Simulation summary

Q: What does r²SCAN+rVV10 give for Hf0.67Si0.27Ti0.06O2 glass (remark: a learned potential made the glass; this method failed its lab check; its conductivities tend to be low)?
A: The Allen-Feldman thermal conductivity at 300 K is 0.689 W/(m K) and the thermal diffusivity at 300 K is 0.299 mm²/s.

Task: estimate the r²SCAN+rVV10 result for amorphous Sn71Ga21In8 oxide (remark: a learned potential made the glass; this method failed its lab check; its conductivities tend to be low).
Answer: Allen-Feldman thermal conductivity at 300 K 0.841 W/(m K) and thermal diffusivity at 300 K 0.338 mm²/s

Q: What does r²SCAN+rVV10 give for a-In-Al-Ga-Sn-O (cation ratio In:Al:Ga:Sn = 62:16:15:7) (remark: a learned potential made the glass; this method failed its lab check; its conductivities tend to be low)?
A: The Allen-Feldman thermal conductivity at 300 K is 0.787 W/(m K) and the thermal diffusivity at 300 K is 0.316 mm²/s.

Task: estimate the r²SCAN+rVV10 result for Si0.58Al0.24Sr0.11B0.07O1.735 glass (remark: a learned potential made the glass; this method failed its lab check; its conductivities tend to be low).
Answer: Allen-Feldman thermal conductivity at 300 K 0.824 W/(m K) and thermal diffusivity at 300 K 0.456 mm²/s

Q: What does r²SCAN+rVV10 give for Zn0.53Sn0.38Ga0.09O1.425 glass (remark: a learned potential made the glass; this method failed its lab check; its conductivities tend to be low)?
A: The Allen-Feldman thermal conductivity at 300 K is 0.812 W/(m K) and the thermal diffusivity at 300 K is 0.310 mm²/s.

Q: What does r²SCAN+rVV10 give for Zn0.74W0.2In0.06O1.43 glass (remark: a learned potential made the glass; this method failed its lab check; its conductivities tend to be low)?
A: The Allen-Feldman thermal conductivity at 300 K is 0.595 W/(m K) and the thermal diffusivity at 300 K is 0.244 mm²/s.

Q: What does r²SCAN+rVV10 give for amorphous Si75Ti25 oxide (remark: a learned potential made the glass; this method failed its lab check; its conductivities tend to be low)?
A: The Allen-Feldman thermal conductivity at 300 K is 0.887 W/(m K) and the thermal diffusivity at 300 K is 0.510 mm²/s.

Task: estimate the r²SCAN+rVV10 result for amorphous Ge40In17Te43 (remark: a learned potential made the glass; this method failed its lab check; its conductivities tend to be low).
Answer: Allen-Feldman thermal conductivity at 300 K 0.179 W/(m K) and thermal diffusivity at 300 K 0.133 mm²/s

Task: estimate the r²SCAN+rVV10 result for Al0.62Y0.31La0.07O1.5 glass (remark: a learned potential made the glass; this method failed its lab check; its conductivities tend to be low).
Answer: Allen-Feldman thermal conductivity at 300 K 0.979 W/(m K) and thermal diffusivity at 300 K 0.420 mm²/s

Task: estimate the r²SCAN+rVV10 result for Si0.89Al0.11O1.945 glass (remark: a learned potential made the glass; this method failed its lab check; its conductivities tend to be low).
Answer: Allen-Feldman thermal conductivity at 300 K 0.946 W/(m K) and thermal diffusivity at 300 K 0.563 mm²/s

Task: estimate the r²SCAN+rVV10 result for Si0.64Na0.27P0.09O1.64 glass (remark: a learned potential made the glass; this method failed its lab check; its conductivities tend to be low).
Answer: Allen-Feldman thermal conductivity at 300 K 0.766 W/(m K) and thermal diffusivity at 300 K 0.419 mm²/s

Q: What does r²SCAN+rVV10 give for amorphous La38Nb34Hf28 oxide (remark: a learned potential made the glass; this method failed its lab check; its conductivities tend to be low)?
A: The Allen-Feldman thermal conductivity at 300 K is 0.735 W/(m K) and the thermal diffusivity at 300 K is 0.323 mm²/s.